Calculated properties

Crystal; Functional; Remark; ΔE_seg (reference: most stable solute site in bulk Ru, negative = segregation favored) [eV]
F diffusing along the (202̄1)[12̄10] STGB of hcp Ru; RPBE; the same calculation in r2SCAN missed its lab check; -1.53